DFT results

Formula; Space group; Theory; Remark; Energy of mixing from La6CoSn2 and Ce6CoSn2 in the P-62m structure [meV/atom]
La2Ce4CoSn2; Amm2; AM05+SOC; doubtful: it includes the strain energy of another functional's geometry; 32.88